compound  system  method  remark  energy of the transition state relative to the gas-phase reactant [eV]
the reaction Mo(C6H6)2* → Mo(C6H6)* + C6H6* on Mo(110) precovered with 1.7 C6H6 per nm²  1.75 nm² cell  RPBE//rev-vdW-DF2  DFT didn't follow the whole path  1.23